Zr5AgIn2 (space group I4/mcm), neutral In vacancy, In-rich / DFT-r2SCAN / E_form 3.09 eV
NaSr4SiS4 (space group P-421m), neutral S vacancy, S-rich / DFT-r2SCAN / E_form 5.00 eV
Ba3Ge4Se (space group No. 140), neutral V_Se center, selenium chemical potential at its upper limit / r2SCAN+rVV10 / E_form 4.51 eV
Mg5Zn2As2Te4 (space group P-3m1), neutral Te vacancy, Te-rich / r2SCAN+rVV10 / E_form 3.63 eV
YNi3 (space group No. 156), neutral V_Ni center, nickel chemical potential at its upper limit / DFT-r2SCAN / E_form 0.34 eV
VP2O6 (space group No. 15), neutral v_V center, vanadium chemical potential at its upper limit / r2SCAN+U / E_form 3.12 eV
Sr6YPd17 (space group No. 160), neutral V_Pd center, palladium chemical potential at its upper limit / DFT-r2SCAN / E_form 0.16 eV
Ca2AuSi3 (space group No. 191), neutral V_Ca center, calcium chemical potential at its upper limit / DFT-r2SCAN / E_form 3.16 eV
K3Li4Ba4Zn4GaF24 (space group No. 160), neutral V_Zn center, zinc chemical potential at its upper limit / DFT-r2SCAN / E_form 1.52 eV
Na5Ca7Co4N12 (space group No. 6), neutral V_N center, nitrogen chemical potential at its upper limit / DFT-r2SCAN / E_form 0.68 eV
SrPb2S3 (space group C2/m), neutral S vacancy, S-rich / r2SCAN+rVV10 / E_form 3.18 eV
TlAgSe2 (space group No. 33), neutral V_Ag center, silver chemical potential at its upper limit / r2SCAN+rVV10 / E_form 0.82 eV
indium borate (space group No. 190), neutral V_O center, oxygen chemical potential at its upper limit / DFT-r2SCAN / E_form 5.55 eV
Ba2ZnSe3 (space group No. 62), neutral V_Zn center, zinc chemical potential at its upper limit / r2SCAN+rVV10 / E_form 3.07 eV
PdPtIn2 (space group Fm-3m), neutral Pd vacancy, Pd-rich / DFT-r2SCAN / E_form 0.33 eV
Ca2ScRhO6 (space group No. 14), neutral V_O center, oxygen chemical potential at its upper limit / DFT-r2SCAN / E_form 2.57 eV